Calculated properties

clean Ge(111)-(2×2) with adatoms, neutral Sn atom on Ge's site, 1.66 nm² cell by r2SCAN+rVV10 (remark: this method missed its lab check) → segregation energy, sixth layer → adatom position, negative if favourable -0.66 eV, ΔE_seg(6→1, adatom-capped site), negative = favourable -0.35 eV, layer-6-to-top-layer threefold-site segregation energy, negative if favourable -0.27 eV, segregation energy from the 6th to the 2nd atomic layer, negative if favorable -0.30 eV, E(layer 3) − E(layer 6) -0.13 eV